Computed values

| crystal | space group | case | functional | remark | result |
|---|---|---|---|---|---|
| cesium tetrafluoroarsenate(III) | C2 | (1 0 0) facet, 19.0 Å film | BLYP | - | computed E_gap 4.81 eV |
| Hf3Co4Ge2Si2 | Immm | - | PET-OMat-S (machine-learned potential) | - | shear modulus (VRH average) 104.0 GPa; E_Hill 259.9 GPa; frequency of the highest optical mode at Γ in the computed cell 418.2 cm^-1; Voigt-Reuss-Hill Poisson ratio ν_VRH 0.250; vL (polycrystal) 5.514 km s⁻¹; aggregate shear-wave velocity VS 3.183 km s⁻¹ |
| As4P4Sc3Y5 | C2/m | - | r2SCAN | - | formation energy from the elements -1.76 eV atom⁻¹ |
| BaF6MgPb | Cmcm | - | TPSSh | - | computed E_gap 6.12 eV |
| Pd5ZnBi | P4/mmm | - | PBEsol | - | density of electronic states g(E) within roughly 0.4 eV on either side of the Fermi level 0.550 states/eV per atom |
| ScTaGa | P4/nmm | (001) surface, 14.9 Å film | r2SCAN+D3(BJ)-ATM | doubtful | density of electronic states g(E) within roughly 0.2 eV on either side of the Fermi level 0.440 states/eV per atom |
| AgCu2VSe4 | P-42m | - | r2SCAN | - | computed maximum gap around the Fermi energy 0.856 eV; computed electronic gap between occupied and empty levels 0.856 eV |
| Ti6SnPb | Amm2 | - | r2SCAN+rVV10 | - | density of electronic states g(E) within roughly 0.4 eV on either side of the Fermi level 1.055 states/eV per atom; excess enthalpy over a mechanical mixture of Cmcm Ti3Sn and Cmcm Ti3Pb 1.530 meV atom⁻¹ |
| Cu2O4Y | I41/a | Zr substitutional on Y, 1 in 4 | HISS | - | net spin magnetic moment per cell 5 Bohr magnetons; largest atomic spin magnetic moment 0.718 Bohr magnetons |
| SrPt4Ga2 | P42/mnm | (001) surface, 4.0 Å film | r2SCAN+SOC | - | workfunction 3.96 eV |
| LaAlGe2 | P-3m1 | - | r2SCAN | - | V/N 23.0 Å^3/atom |
| CdHgZn3Te5 | P1 | neutral Hg interstitial, 30-atom cell, from the pure elements | LDA | doubtful: it includes the strain energy of another functional's geometry | formation energy 1.38 eV |